r2SCAN meta-GGA gives Y$_{12}$Co$_{6}$Sn in Im-3 a PDOS(E$_{F}$) of yttrium 4d orbitals per eV per atom of Y of 0.50, a PDOS(E$_{F}$) of cobalt 3d orbitals per eV per atom of Co of 0.45, a PDOS(E$_{F}$) of tin 5s orbitals per eV per atom of Sn of 0.004 and a PDOS(E$_{F}$) of tin 5p orbitals per eV per atom of Sn of 0.094.